DFT results

compound; symmetry; case; theory; shortest distance from Ti to the nearest Ti [Å]; shortest distance from Ti to the nearest Sc [Å]; shortest distance from Ti to the nearest Al [Å]; shortest distance from Sc to the nearest Sc [Å]; shortest distance from Sc to the nearest Al [Å]; shortest distance from Al to the nearest Al [Å]
Al3Sc; Pm-3m; randomly placed Ti atoms on Sc sites, 2.9 per 100 lattice sites, or 12% of the Sc sites; GGA-PBEsol; 4.04; 4.03; 2.81; 4.01; 2.85; 2.79